Simulation summary

formula; symmetry; case; method; remark; result
the first transition state in the aqueous cleavage of the Ge-O bond of Ge(OH)3-OGeH3 (a cluster model of GeO2) by H3PO4; -; "3 further explicit waters, etchant at 1 mol/L, associative path; at this point: Ge-O forms"; ωB97M-V/SMD//B3LYP-D4; -; "Ge-O Wiberg bond order (bond to the leaving group) 0.71; intrinsic atomic orbital charge on the central Ge 1.75 e; intrinsic atomic orbital charge on the leaving O -0.89 e; Ge-O Wiberg bond order (forming bond) 0.17"
atomic H adsorbed on Si-terminated C49-TiSi2(021) (axes a < c < b); -; -; r2SCAN+rVV10//rev-vdW-DF2; the same calculation in rev-vdW-DF2 missed its lab check; formation energy (against H2(g)) -0.52 eV
bilayer of H-MoSTe (S-Mo-Te from the bottom) on MoSe2 in AbA BcB stacking; -; stacking notation starts at the bottom, capitals mark anions, common in-plane lattice imposed on the layers; optB86b-vdW; "not checked against measurements; sensitive to the choice of valence shells"; interlayer spacing between the facing atomic planes 3.010 Å
a-InGaZnO4 model prepared by cooling at 270 K/ps; -; O atom (bonded to 2 In and 2 Zn at 1.98 to 2.13 Å), pristine structure from quench run 4; LAK on r2SCAN geometries; "such values missed their lab check; a learned potential made the glass"; quadrupole coupling C_Q of ¹⁷O -1.25 MHz
Hf-alloyed SrTiO3 perovskite with 1 Hf on the Ti sublattice per 4 formula units; -; +3% biaxially strained (001) layer, P2 symmetry, pseudocubic setting with a ≤ b, single domain, fixed cell at 0 K; PBEsol; "the same calculation in r2SCAN+rVV10 missed its lab check; a very soft mode makes the permittivity uncertain normal to the film; for one orientation of the dopants; the cell is polar, so this may be a frozen ferroelectric's response; its symmetry isn't settled; omits the quantum motion that keeps real SrTiO3 non-polar"; "lower bound on the mean static permittivity 89; lower bound on the static permittivity normal to the film 170; static permittivity along a 51.6; static permittivity along b 51.6; lower bound on the static permittivity along c 170"
gas-phase reaction [W(OH)5]2 → 2 W(OH)5; -; -; ωB97M-V//PBE0-D3(BJ); "not checked against measurements; a ground state's spin is unsure"; "dissociation enthalpy at 298 K 110.6 kJ/mol; Gibbs energy of reaction at 298 K and 1 bar 47 kJ/mol; Gibbs energy of reaction at 500 K and 1 bar 2 kJ/mol; Gibbs energy of reaction at 700 K and 1 bar -41 kJ/mol"
F-terminated Si(100)-(2×1), one F per dimer atom; -; "etch step F2(g) → F (on a further Si) + F (on its neighbour Si and the site's own Ge), with the surface's Si-Ge (the named bond) parted (the first reaction of F2 near the Ge-Si back bond of (*Si)2(*SiF)GeF; Ge in place of the reacting Si atom), 1.18 nm² supercell"; transition-state theory on rev-vdW-DF2//r2SCAN+rVV10; "r2SCAN+rVV10 missed its lab check on barriers; another bond may react more easily"; "log10 of the rate of crossing the barrier in s⁻¹ (from the gas at 1 Torr, per free site, 25 °C) 4.0; log10 of the rate of crossing the barrier in s⁻¹ (from the gas at 1 Torr, per free site, 250 °C) 3.7; log10 of the rate of crossing the barrier in s⁻¹ (from the gas at 1 Torr, per free site, 600 °C) 3.7"
4H-silicon carbide; -; Ni-for-Si substitution, 4H polytype, charge 0, spin 1, on the hexagonal site of Si, about Cs symmetry, nucleus: C with 4 Si at 1.88 to 1.89 Å, 4.74 Å from the atom with the most spin, mean of 2 alike; r2SCAN on HSE06 geometries; in a test radical the isotropic part was over 25% off the all-electron value; "isotropic ¹³C hyperfine coupling a 5.86 MHz; axial ¹³C hyperfine coupling b (A∥ = a + 2b) 1.30 MHz"
alpha-quartz silica; -; N-for-O substitution, ground-state structure at each charge state q; DD-r2SCAN; "the supercell may bias an open shell's anisotropy; not checked against measurements"; "slope of the formation energy with tensile biaxial strain in the (001) plane (charge 0) -14 meV/%; slope of the formation energy with tensile strain under uniaxial stress along [100] (charge 0, minimum over orientations) -17 meV/%; slope of the formation energy with tensile strain under uniaxial stress along [100] (charge 0, maximum over orientations) 4 meV/%"
the reaction CH3N(CH3)CH2CHNCH3* → CH3N(CH3)CH2CNCH3* + H* on Si-terminated CoSi2(111); -; -; rev-vdW-DF2; not checked against measurements; reaction energy (each species adsorbed separately) -0.23 eV
organosilicate glass (SiCOH) with one methyl group to each Si (modelled as Si22C22O33H66); -; one Ne atom, at one cell's lowest site, centred 2.37 Å from the nearest atom of the undisturbed glass, closest contact Ne to H 2.54 Å; PBE0-D3(BJ) on r2SCAN+rVV10 geometries; "not checked against measurements; the glass is a bond-switching model"; solution energy (from the free gas, negative if bound) -0.06 eV
bare wurtzite ZnO(10-10); -; ligand transfer O* + NbCl5 → O-NbCl4* + Cl*, which hands Cl to a top Zn atom (originally bonded to 3 O), 1.34 nm² cell; RPBE//r2SCAN+rVV10; "not checked against measurements; a higher saddle may lie on the way"; "activation barrier (from the adsorbed state) 0.08 eV; transition-state energy (relative to the separated reactants) -1.68 eV; reverse barrier 0.58 eV"
substitutional Ge on the Mo site in freestanding 2H-MoTe2 monolayer; -; -; HSE06; "may be a broken-symmetry spin state; such sites, shapes and spins missed their lab check"; "net spin moment (charge -1) 1 μB; net spin moment (charge -2) 0.0 μB"
Cu (copper); Fm-3m; freestanding 0.72 nm (100) film, slab of 4 atomic layers, ordered Cl adlayer (7.8 atoms/nm²) on the top surface, 300 K, transport along [011]; r2SCAN; not checked against measurements; "ballistic conductance per width (Fermi level shifted by -0.2 eV) 7.53 G₀/nm; ballistic conductance per width (Fermi level shifted by -0.1 eV) 7.79 G₀/nm; ballistic conductance per width (Fermi level shifted by +0.1 eV) 6.05 G₀/nm; ballistic conductance per width (Fermi level shifted by +0.2 eV) 5.41 G₀/nm"
6.25 cat.% Ce-doped tetragonal HfO2 (P42/nmc), dopants filling adjacent cation planes in turn normal to the polar-phase b axis; -; fully relaxed Hf30Ce2O64 supercell; r2SCAN+rVV10; this method missed its lab check; energy relative to the polar Pca21 phase 69.5 meV per formula unit
HfO2 on indium-terminated (001) InP; -; "In atom (bonded to 3 O at 2.17 to 2.35 Å and 2 P at 2.54 to 2.55 Å; 0.6 Å into the InP from the interface) in a stack"; HSE06 ΔSCF; "atoms' shifts narrowly missed their lab check; one small model of the interface"; core-level In 3d binding-energy shift (relative to the mean line inside the InP) -0.01 eV
0.463 at.% N-substituted Ge (Fd-3m, impurity density 2.0×10²⁰ cm⁻³); -; regularly spaced neutral dopants, constrained to the pristine r2SCAN cell, no SO coupling, CBM assigned to the L point; LAK on r2SCAN geometries; not checked against measurements; calculated change in the band gap on doping (between the host-like band edges) 0.044 eV
clean TiN(100); -; "reaction HexSH → C6H13S* + H* (by S-H scission, on the surface's metal atoms; HexSH = hexanethiol), surface cell area 1.16 nm², p = 10 Pa"; transition-state theory on rev-vdW-DF2//r2SCAN+rVV10; "this method missed its lab check on sticking probabilities; a structure isn't fully relaxed; crowded by its periodic images; with estimated vibrations"; "Arrhenius activation energy of the reaction from the adsorbed state (250 °C) 0.52 eV; log10 of the rate constant of the reaction from the adsorbed state in s⁻¹ (250 °C) 7.7; log10 of the reverse rate constant in s⁻¹ (250 °C) 5.7; log10 of the reaction probability per collision (250 °C) -0.9"
second intermediate in the aqueous cleavage of the Si-O bond of SiF3-OSi(OH)F2 (a cluster model of SiO2) by F⁻; -; "3 further explicit waters, etchant at 1 mol/L, associative path; at this point: adduct"; B3LYP-D4/C-PCM; -; Si-O distance (bond to the leaving group) 1.754 Å
the reaction MoCl5* + H* → MoCl4* + HCl* on Si-terminated Mo5Si3(110); -; -; harmonic transition-state theory on RPBE//rev-vdW-DF2; "only an estimate, as no saddle converged; further bonds break past the saddle"; "log10 of the forward rate constant in s⁻¹ (200 °C, per site at unit coverages) -8.8; log10 of the forward rate constant in s⁻¹ (300 °C, per site at unit coverages) -4.6; log10 of the forward rate constant in s⁻¹ (400 °C, per site at unit coverages) -1.7"
the reaction Rh(acac)* → Rh(CH3C(O)CC(CH3)O)* + H* on Al/Rh-terminated RhAl(110); -; acac: acetylacetonate; harmonic transition-state theory on RPBE//rev-vdW-DF2; -; "log10 of the forward rate constant in s⁻¹ (200 °C) 7.8; log10 of the forward rate constant in s⁻¹ (300 °C) 8.7; log10 of the forward rate constant in s⁻¹ (400 °C) 9.4; log10 of the backward rate constant in s⁻¹ (300 °C, per site at unit coverages) 7.5"
bare anatase TiO2 (101) slab; -; "etch step *TiCl3 + HCl(g) → *TiCl3-Cl + H (on 1 O) (HCl splitting its H-Cl bond; once the site has reacted with 3 HCl), 1.16 nm² supercell"; rev-vdW-DF2//r2SCAN+rVV10; "not checked against measurements; other bonds change too"; energy of the same dissociation (from the separated reactants to its lowest product found, which may be bonded otherwise than in the equation) -0.77 eV
Si2N2O; Cmc21; F on O's site next to a vacancy of N, charge -1, spin 1/2, about C1 symmetry, nucleus: Si with 1 O at 1.64 Å, 2 N at 1.74 to 1.76 Å and 1 Si at 2.52 Å, 3.6 Å from the atom with the most spin; r2SCAN on HSE06 geometries; the isotropic part lacks core polarization; "isotropic ²⁹Si hyperfine coupling a -263 MHz; axial ²⁹Si hyperfine coupling b (A∥ = a + 2b) -11.2 MHz"
the gas-phase dissociative ionization e⁻ + NbOBr3 → NbOBr2 + Br⁺ + 2 e⁻; -; -; ωB97M-V//ωB97X-D3(BJ); not checked against measurements; thermochemical threshold energy at 0 K 15.33 eV
zinc blende aluminum antimonide; -; Co-for-Al substitution; HSE06; "a charge may not be stable; this method missed its lab check"; lowest stable charge -2 e
(La,Ge):ZrO2, tetragonal P42/nmc, 12.5% La plus 6.25% Ge cation-site substitution with compensating vacancies on 3.12% of O sites; -; unstressed, disorder represented by a single Zr26La4Ge2O62 quasirandom cell; HSE06; "not checked against measurements; the tetragonal cell is distorted, and is tetragonal only on average"; calculated band gap (counting any defect levels) 5.4 eV
gas-phase dissociative electron attachment e⁻ + SiMe(NCO) → SiMe + NCO⁻; -; -; B2GP-PLYP-D3(BJ)//ωB97X-D3(BJ); not checked against measurements; thermochemical threshold energy at 0 K 1.31 eV
one Re atom on a free-standing 1H-WS2 monolayer with a top-bottom S vacancy pair at the closest possible separation; -; -; HSE06+rVV10 on r2SCAN+rVV10 geometries; "not checked against measurements; assumes that the spin changes freely; leaving the opening costs more"; barrier to pass through the sheet from where it lands 3.02 eV
β-silicon nitride; P6_3/m; Zr-for-Si substitution; r2SCAN with HSE06 band edges; -; "zero phonon line (hole capture at charge -1) 4.55 eV; relaxation energy (hole capture at charge -1) 1.01 eV; mean phonon energy (hole capture at charge -1) 91 meV; lower bound on the Huang Rhys factor (hole capture at charge -1) 11.1; classical barrier to nonradiative capture (hole capture at charge -1) 3.11 eV; emission width at 300 K (hole capture at charge -1) 0.73 eV"
LiTaO3 (lithium tantalate); R3c; LiNbO3-type phase, stretched in the [10-1-1] direction under uniaxial stress conditions; r2SCAN; -; "strain energy (at 10% tensile strain) 48.4 meV/atom; strain energy (at 12.5% tensile strain) 63.9 meV/atom"
cubic BAs; F-43m; Si on As's site, charge -1, no free-carrier scattering, 1e20 defects/cm³, 300 K, relaxation-time approximation; PBEsol (partly with r2SCAN force constants) + T-matrix and Boltzmann transport; the same calculation in r2SCAN missed its lab check on dopants that give free carriers; "phonon frequency (below which 50% of the heat is carried) 3.7 THz; phonon mean free path (below which 50% of the heat is carried) 370 nm"
[MnF2(OH)(H2O)]⁻(aq); -; distorted tetrahedral, sextet; B3LYP-D4/C-PCM with no outer waters; -; "O-H bond length of the most positive H 0.971 Å; zero-point energy 98.3 kJ/mol; coordination number of Mn 4"